[PBEsol+DMFT] Fe3Al [Fm-3m], Au substituting for Fe (next to 8 Fe), 1 in 24: largest long-lived d-shell local moment in the paramagnetic state = 2.309 μB, largest instantaneous d-electron local moment = 2.607 μB
[r2SCAN+rVV10] Sb2Ti8Zn [No. 12], (001) surface, 12.7 Å film: calculated band gap = 0.0 eV
[optB86b-vdW] CdO [Fm-3m], Cu substituting for Cd, 1 in 16: DOS within ~0.4 eV of E_F = 0.124 states/eV per atom, total spin magnetic moment of the cell = 0.000 μB, maximum local spin moment = 0.000 μB
[r2SCAN+rVV10] FO4RbS [No. 2], N_O defect (site 4 of 4), 1 in 16 (remark: doubtful: it includes the strain energy of another functional's geometry): substitution energy = 2.0 eV
[GGA-PBEsol] Mn4NbW [No. 216], Zr_W defect, 1 in 4: DOS within ~0.4 eV of E_F = 1.437 states/eV per atom, spin polarization near the Fermi level = 1.07 %, maximum local spin moment = 0.292 μB
[HSE] MgBeGe2P4 [C2]: optical absorption threshold at 10 per micron = 2.996 eV, optical reflectivity at a wavelength of 589 nm = 27.15 %, real refractive index (589 nm) = 3.176, extinction coefficient k at 589 nm = 0.005, real refractive index (193 nm) = 2.179, extinction coefficient k at 193 nm = 2.663
[SevenNet-l3i5 (machine-learned potential)] MoTe8VW2 [No. 156], Bi_Te defect (site 3 of 8), 1 in 24 (remark: doubtful: it includes the strain energy of another functional's geometry): substitution energy = 1.2 eV
[PET-OMat-S (machine-learned potential)] La2Au4Ga3Sb [P-4m2], neutral Ga vacancy (5-fold site), 30-atom cell, from the pure elements: E_form = 1.1 eV
[TPSS] β-Lu2O7Si2 (remark: doubtful: it includes the strain energy of another functional's geometry): E_f = -3.3 eV per atom
[r²SCAN] AgF6Pt [No. 163], V_Pt^{0} defect, 48-atom cell: average nearest-neighbor outward relaxation at the defect site = 0.292 Å, maximum host-atom displacement = 0.379 Å
[GGA-PBEsol] Cs2MgBr4 [I4/mmm]: average electronic part of the relative permittivity = 3.082, isotropically averaged refractive index n(λ → ∞) = 1.755, optical anisotropy Δn (n_e − n_o) = -0.024
[r²SCAN] SrRuIrGa2 [I-4m2], (100) surface, 8.5 Å film: work function φ = 3.9 eV